compound & space group & case & theory & result \\
\hline
TaW₂MoSe₈ & Pmm2, no. 25 & neutral tungsten-on-selenium antisite (WSe) (site 1 of 4), 24-atom supercell & optB88-vdW & density of states N(E) averaged over approximately EF ± 0.4 eV 0.091 states/eV per atom \\
HfZr₃N₄ & Cmmm, no. 65 & phosphorus incorporated on the nitrogen sublattice (PN) (next to 2 Hf and 4 Zr), 25% P substitution & SCAN & density of states N(E) averaged over approximately EF ± 0.4 eV 0.302 states/eV per atom \\
W2Mo2Se3Te5 & Pm & Sb substituting for Te (site 3 of 5), 10% Sb & PBE+D3(BJ) & density of states N(E) averaged over approximately EF ± 0.4 eV 0.351 states/eV per atom \\
Cu₃Sn & P6₃/mmc, no. 194 & cadmium incorporated on the tin sublattice (CdSn), 1 of 6 replaced & r²SCAN & density of states N(E) averaged over approximately EF ± 0.4 eV 0.275 states/eV per atom \\
NbO & Pm3̄m, no. 221 & neutral missing niobium atom (VNb), 24-atom supercell & LDA & density of states N(E) averaged over approximately EF ± 0.4 eV 0.393 states/eV per atom \\
RhCu2Al2 & R3m & - & LDA & density of states N(E) averaged over approximately EF ± 0.4 eV 0.473 states/eV per atom \\
RuCoNi & P3m1 & - & PW91 & density of states N(E) averaged over approximately EF ± 0.4 eV 1.496 states/eV per atom; spin polarization P close to the Fermi level -18.58 %; max. atomic spin moment ms 1.519 Bohr magnetons \\
Li4Na2HgPb & P4/mmm & - & AM05 & density of states N(E) averaged over approximately EF ± 0.4 eV 0.395 states/eV per atom \\
TaSiC2 & P-4m2 & - & r²SCAN & density of states N(E) averaged over approximately EF ± 0.4 eV 0.503 states/eV per atom \\
TaMoSSe3 & P3m1 & Cl substituting for Se (site 1 of 3), under +1% of biaxial strain in the (0001) plane, 8.33% Cl & PBE+D3(BJ) & density of states N(E) averaged over approximately EF ± 0.4 eV 0.280 states/eV per atom \\
Si₂CGe & P3m1, no. 156 & neutral missing carbon atom (VC) (site 1 of 2), 32-atom supercell & MS2 & density of states N(E) averaged over approximately EF ± 0.4 eV 0.149 states/eV per atom \\
MgIn₂As & Cm, no. 8 & - & GGA-PBEsol & density of states N(E) averaged over approximately EF ± 0.4 eV 0.276 states/eV per atom \\